Computed values

Q: What does GGA-PBEsol give for Al₃Ga₄As₇ (space group #146) (under an applied pressure of 4 GPa)?
A: The direction-averaged hole mass m_h (harmonic mean) is 0.174 m_e.

Task: estimate the WC result for TaW3Se8 (space group Imm2).
Answer: DOS near E_F (about ±0.4 eV) 0.280 states/eV per atom

Q: What does GGA-PBEsol give for ZnHgCd₂Te₄ (space group #8) ([001], [010] shear strain component = +3%) (remark: doubtful: the gap is so narrow that the bands may be inverted)?
A: The direction-averaged hole mass m_h (harmonic mean) is 0.080 m_e.

Task: estimate the GGA-PBEsol result for SnCu₄Mg (space group #216) (uniaxial strain ∥ [001]: -2.25%).
Answer: V/N 14 Å^3/atom

Q: What does SevenNet-l3i5 (machine-learned potential) give for Hf₂Ge (space group #140) (under biaxial strain of -0.8% in the (110) plane)?
A: The V/N is 19 Å^3/atom.

Task: estimate the HSE result for Gd₃CdO (space group #166) (under uniaxial strain of -3% in the [0001] direction, other dimensions fixed).
Answer: DOS near E_F (about ±0.4 eV) 0.470 states/eV per atom and largest local spin magnetic moment μ_spin 7.075 μ_B

Q: What does r²SCAN0 give for Sn₂ZrS₄Se₂ (space group #12)?
A: The calculated direct band gap is 2.270 eV.

Task: estimate the PET-OMat-S (machine-learned potential) result for AlZnAgPd (space group #216) (remark: without LO-TO splitting).
Answer: highest-frequency Γ mode without LO–TO splitting 224 cm⁻¹

Q: What does LDA give for Pb2CdZnSe4 (space group Pmmm)?
A: The DOS near E_F (about ±0.2 eV) is 0.217 states/eV per atom.

Task: estimate the r²SCAN result for RuCo₄Cu₃ (space group #8).
Answer: E_f 0.2 eV atom⁻¹

Q: What does HSE06+BSE give for CsNbN2 (space group Fd-3m)?
A: The median optical transition energy is 3.868 eV.

Task: estimate the r²SCAN+rVV10 result for MnGeO₂ (space group #36).
Answer: V/N 13 Å^3/atom

Q: What does GGA-PBEsol give for InSe₂ (space group #1) (remark: doubtful: this method may have relaxed the cell to another structure than the given one)?
A: The bulk modulus is 26 GPa.

Q: What does HSE give for TaSn₂Al₃Ca₃O₁₄ (space group #150)?
A: The V/N is 13 Å^3/atom.

Q: What does PET-MAD-S 1.6 (machine-learned potential) give for Hf6InBi (space group Pm-3) (on the lattice of Ti6InBi)?
A: The G_Hill is 77.24 GPa, the Hill-averaged Young's modulus is 205.5 GPa, the C11 is 372.7 GPa, the C12 is 116.3 GPa, the C44 is 54.34 GPa and the ν (Hill average) is 0.330.

Task: estimate the r²SCAN+D3(BJ) result for C₂₀H₈N₂S₄ (space group #4) (under an applied pressure of 3 GPa) (remark: without LO-TO splitting).
Answer: highest-frequency Γ mode without LO–TO splitting 3287 cm⁻¹